Simulation summary

We ran r²SCAN ΔSCF on r²SCAN+rVV10 geometries on a C atom (bonded to 3 H and Al; one of 2 alike) of intact adsorbed AlMe2F on α-cristobalite SiO$_2$(101) with 4.9 Q³ silanols/nm² (adsorbed at an areal density of 0.61/nm²) (remark: not checked against measurements) and found that its core-level C 1s binding-energy shift (relative to C bonded to 3 H and Al in gaseous AlMe2F) is -1.15 eV, its initial-state part of the C 1s shift (relative to C bonded to 3 H and Al in gaseous AlMe2F) is -0.44 eV and its final-state (screening) part of the C 1s shift (relative to C bonded to 3 H and Al in gaseous AlMe2F) is -0.71 eV.